[r2SCAN] Sc₆HfZr₅ (C2/m): hyperbolic window width = 0.00 eV, mean ε2 over 800–2500 nm (interband only, no Drude term) = 41
[r2SCAN] Sc2Cu2Ga3 (Cmcm): hyperbolic window width = 0.00 eV, mean ε2 over 800–2500 nm (interband only, no Drude term) = 36
[r2SCAN+rVV10] LaBi₃ (I4/mmm): hyperbolic window width = 0.00 eV, mean ε2 over 800–2500 nm (interband only, no Drude term) = 43
[r2SCAN] SrCaAg2 (P4/mmm): hyperbolic window width = 0.00 eV, mean ε2 over 800–2500 nm (interband only, no Drude term) = 5.5
[r2SCAN] Ca₂MgGa₆ (P3̄m1): hyperbolic window width = 0.00 eV, mean ε2 over 800–2500 nm (interband only, no Drude term) = 58
[r2SCAN] YMg₃Ni₂ (C2/m): hyperbolic window width = 0.00 eV, mean ε2 over 800–2500 nm (interband only, no Drude term) = 44
[r2SCAN] SrAgZn₂ (Pmn2₁): hyperbolic window width = 0.00 eV, mean ε2 over 800–2500 nm (interband only, no Drude term) = 36
[r2SCAN] Sc₂RhPtIn₄ (Amm2): hyperbolic window width = 0.00 eV, mean ε2 over 800–2500 nm (interband only, no Drude term) = 31
[r2SCAN] LaMg₈ (I4/mmm): hyperbolic window width = 0.00 eV, mean ε2 over 800–2500 nm (interband only, no Drude term) = 67
[r2SCAN] Y4Pt3Cu (Pmm2): hyperbolic window width = 0.00 eV, mean ε2 over 800–2500 nm (interband only, no Drude term) = 33
[r2SCAN] YNi₄Al (Cmmm): hyperbolic window width = 0.00 eV, mean ε2 over 800–2500 nm (interband only, no Drude term) = 45
[r2SCAN] Ca2Mg3Ga2 (C2/m): hyperbolic window width = 0.00 eV, mean ε2 over 800–2500 nm (interband only, no Drude term) = 41